Computed values

[ωB97M-V/SMD//B3LYP-D4] the aqueous cleavage of the Ga-N bond of Ga(OH)2(H2O)-NHGa(OH)2(H2O) (a cluster model of GaN) by H2O2 (keeping its O-O bond), 3 further explicit waters, etchant at 1 mol/L, a path on which the metal first binds the new group (remark: this method missed its lab check; the metal has fewer neighbors than in many solids, so may react far more easily than its film; the metal may hold too few waters; ωB97M-V's barriers on metals are below measured ones; forms with a further bridge, which can be much lower, were left out): continuum solvation contribution to ΔG‡ at 25 °C = 34.7 kJ mol⁻¹, ΔZPE term of the free-energy barrier ΔG‡ at 25 °C = -4.4 kJ mol⁻¹, thermal correction to ΔH‡ at 25 °C (ZPE not included) = -1.7 kJ mol⁻¹, entropic barrier −TΔS‡ at 25 °C = 3.8 kJ mol⁻¹